Simulation summary

* cubic zirconium monocarbide (Fm3̄m), tensile axis ∥ [111], all other σ_ij = 0: DFT (r2SCAN) (remark: past the first instability in r2SCAN) d(Zr–C) of the most stretched bond at tensile strain ε = 32.5% 2.581 Å, d(Zr–C) of the most stretched bond at tensile strain ε = 35% 2.600 Å, d(Zr–C) of the most stretched bond at tensile strain ε = 37.5% 2.619 Å, d(Zr–C) of the most stretched bond at tensile strain ε = 40% 2.634 Å